{"compound": "near-interface oxygen interstitial in a-Al2O3/bixbyite-In2O3(001)", "system": "0.0 Å into the amorphous Al2O3 from interface 2, bonded to 1 Al + 1 In + 1 O at charge +2, bonded to 4 In at charge -2", "method": "DFT-HSE06", "remark": "one site in one model; a metastable level; the defect moves or rebonds away from this site; its depth differs with its charge; this method missed its lab check", "ε(-1/-2) above E_V of bixbyite In2O3 [eV]": 2.16, "transition level below conduction band of bixbyite In2O3 (-1/-2) [eV]": 0.44, "E_t − E_v (-1/-2), a-Al2O3 [eV]": 1.70, "conduction band minimum of amorphous Al2O3 minus the (-1/-2) charge transition level [eV]": 3.74}